Calculated properties

crystal, symmetry, theory, remark, result
AlGaV2O8, Cm, DFT-PBEsol, doubtful: two programs disagree under PBEsol, directional harmonic mean hole mass ⟨1/m_h*⟩⁻¹ 2.604 mₑ
BaPbTe2, R3m, GLLB-SC, -, directional harmonic mean hole mass ⟨1/m_h*⟩⁻¹ 1.234 mₑ
NaAlSiO4, I-4, vdW-DF-cx, doubtful, directional harmonic mean hole mass ⟨1/m_h*⟩⁻¹ 6.006 mₑ
InGa4P5, Imm2, DFT (r2SCAN), -, directional harmonic mean hole mass ⟨1/m_h*⟩⁻¹ 0.256 mₑ; Γ-point frequency of the computational cell's topmost phonon branch 382.6 1/cm
RbSrBiBr6, P312, optPBE-vdW, doubtful, directional harmonic mean hole mass ⟨1/m_h*⟩⁻¹ 7.111 mₑ
CsZnAs, P4/nmm, LMBJ, doubtful, directional harmonic mean hole mass ⟨1/m_h*⟩⁻¹ 0.437 mₑ
CsLaTe2, R3m, SCAN, -, directional harmonic mean hole mass ⟨1/m_h*⟩⁻¹ 0.635 mₑ
Cu2C4N2H4IBr, P1, rVV10, doubtful, directional harmonic mean hole mass ⟨1/m_h*⟩⁻¹ 1.132 mₑ
HgZn3SeTe3, Amm2, r2SCAN+D4, -, directional harmonic mean hole mass ⟨1/m_h*⟩⁻¹ 0.176 mₑ
Sr4CaCdO6, C2/m, DFT (LDA), doubtful, directional harmonic mean hole mass ⟨1/m_h*⟩⁻¹ 1.612 mₑ
LaAgF4, P4/mmm, DFT-PBEsol, doubtful, directional harmonic mean hole mass ⟨1/m_h*⟩⁻¹ 6.448 mₑ
In4GeP2S, I-42m, mBEEF, -, directional harmonic mean hole mass ⟨1/m_h*⟩⁻¹ 0.161 mₑ
HgZn2S3, R3m, DFT (r2SCAN), -, directional harmonic mean hole mass ⟨1/m_h*⟩⁻¹ 0.421 mₑ
AgInSnTe4, I-4, DFT (LDA), -, directional harmonic mean hole mass ⟨1/m_h*⟩⁻¹ 0.092 mₑ; shear modulus (VRH average) 16.82 GPa; VRH-averaged elastic modulus E 43.14 GPa; c11 46.86 GPa; c12 26.44 GPa
CsAuZnTeSe, C2/m, DFT-PBEsol, -, directional harmonic mean hole mass ⟨1/m_h*⟩⁻¹ 0.668 mₑ; shear modulus (VRH average) 8.05 GPa; VRH-averaged elastic modulus E 21.34 GPa; Γ-point frequency of the computational cell's topmost phonon branch 225.9 1/cm; CsAuZnSe2–CsAuZnTe2 mixing energy (Cmme endmembers as reference) 4.946 meV/atom; Voigt-Reuss-Hill Poisson ratio ν_VRH 0.325
MgGeP2O8, C2/m, r2SCAN-L, doubtful, directional harmonic mean hole mass ⟨1/m_h*⟩⁻¹ 1.960 mₑ
Ti2N2O, I4/mmm, PBEsol+U, doubtful, directional harmonic mean hole mass ⟨1/m_h*⟩⁻¹ 0.545 mₑ
AgAlTe2 (silver aluminum ditelluride), R-3m, WC, doubtful: the gap is so narrow that the bands may be inverted, directional harmonic mean hole mass ⟨1/m_h*⟩⁻¹ 0.383 mₑ
Ca2FeH6 (dicalcium iron hexahydride), Fm-3m, DFT (LDA), doubtful, directional harmonic mean hole mass ⟨1/m_h*⟩⁻¹ 9.155 mₑ
Pb2ZnO3, Immm, BEEF-vdW, -, directional harmonic mean hole mass ⟨1/m_h*⟩⁻¹ 0.365 mₑ
MgCdHg2S4, Cm, DFT-PBEsol, -, directional harmonic mean hole mass ⟨1/m_h*⟩⁻¹ 0.179 mₑ; shear modulus (VRH average) 16.52 GPa; VRH-averaged elastic modulus E 45.37 GPa; Voigt-Reuss-Hill Poisson ratio ν_VRH 0.373; aggregate compressional wave velocity V_P 3.798 km s⁻¹
SnC2N2O2, P-1, r2SCAN+rVV10, -, directional harmonic mean hole mass ⟨1/m_h*⟩⁻¹ 1.148 mₑ
SrPbS2, P4/mmm, DFT-PBEsol, -, directional harmonic mean hole mass ⟨1/m_h*⟩⁻¹ 0.131 mₑ; shear modulus (VRH average) 31.34 GPa; VRH-averaged elastic modulus E 79.48 GPa; Voigt-Reuss-Hill Poisson ratio ν_VRH 0.268; aggregate compressional wave velocity V_P 4.158 km s⁻¹
KY2F7, Cmmm, r2SCAN+D3(BJ)-ATM, doubtful, directional harmonic mean hole mass ⟨1/m_h*⟩⁻¹ 1.966 mₑ
Rb2InAlS4, P2/m, DFT-PBEsol, -, directional harmonic mean hole mass ⟨1/m_h*⟩⁻¹ 0.731 mₑ; shear modulus (VRH average) 27.61 GPa; VRH-averaged elastic modulus E 70.46 GPa; Voigt-Reuss-Hill Poisson ratio ν_VRH 0.276; aggregate compressional wave velocity V_P 4.741 km s⁻¹
La3YO8, Cm, DFT-PBEsol, -, directional harmonic mean hole mass ⟨1/m_h*⟩⁻¹ 1.350 mₑ; shear modulus (VRH average) 52.23 GPa; VRH-averaged elastic modulus E 135.1 GPa; Γ-point frequency of the computational cell's topmost phonon branch 858.7 1/cm; LaO2–YO2 mixing energy (Amm2 endmembers as reference) -0.468 meV/atom; Voigt-Reuss-Hill Poisson ratio ν_VRH 0.293
HgZn2Te3, C2, TASK, -, directional harmonic mean hole mass ⟨1/m_h*⟩⁻¹ 0.408 mₑ
BeMgZn2Te4, P-42m, BEEF-vdW, -, directional harmonic mean hole mass ⟨1/m_h*⟩⁻¹ 0.389 mₑ; shear modulus (VRH average) 21.04 GPa; VRH-averaged elastic modulus E 54.08 GPa; Γ-point frequency of the computational cell's topmost phonon branch 389.9 1/cm; BeZn3Te4–BeMg3Te4 mixing energy (P-43m endmembers as reference) 9.653 meV/atom; Voigt-Reuss-Hill Poisson ratio ν_VRH 0.285
Zn2Ge2P3As, C2, r2SCAN+SOC, -, directional harmonic mean hole mass ⟨1/m_h*⟩⁻¹ 0.201 mₑ
CaPbTe2, R-3m, DFT (r2SCAN), -, directional harmonic mean hole mass ⟨1/m_h*⟩⁻¹ 0.286 mₑ; shear modulus (VRH average) 24.59 GPa; VRH-averaged elastic modulus E 61.49 GPa; c11 70.65 GPa; c12 20.63 GPa
Sr2P2O7, C2/m, DFT-PBEsol, -, directional harmonic mean hole mass ⟨1/m_h*⟩⁻¹ 2.673 mₑ; shear modulus (VRH average) 26.61 GPa; VRH-averaged elastic modulus E 71.97 GPa; Voigt-Reuss-Hill Poisson ratio ν_VRH 0.352; aggregate compressional wave velocity V_P 5.693 km s⁻¹
LiAg2NbS4, P-42m, DFT (r2SCAN), -, directional harmonic mean hole mass ⟨1/m_h*⟩⁻¹ 0.830 mₑ; Γ-point frequency of the computational cell's topmost phonon branch 443.4 1/cm